{"compound": "TlCr5Se8", "space_group": "P-1", "system": "nickel substituting for chromium (Ni_Cr) (site 1 of 3), 1 out of 10", "method": "TM", "total magnetization of the cell [μB]": 28, "highest spin moment of any atom [μB]": 3.056}
{"compound": "Zr3Si5C8", "space_group": "P3m1", "system": "boron substituting for carbon (B_C) (site 5 of 8), 1 out of 24", "method": "DFT-PBEsol", "total magnetization of the cell [μB]": 1, "highest spin moment of any atom [μB]": 0.293}
{"compound": "Ti3Cr3CN5", "space_group": "P3m1", "system": "B substituting for N (site 1 of 5), 1 in 20", "method": "r2SCAN+rVV10", "remark": "not the ground state; doubtful", "total magnetization of the cell [μB]": 32.08}
{"compound": "SiC", "space_group": "P3m1", "system": "nickel substituting for silicon (Ni_Si) (site 5 of 5), 1 out of 35", "method": "r2SCAN+rVV10", "total magnetization of the cell [μB]": 2, "highest spin moment of any atom [μB]": 1.030}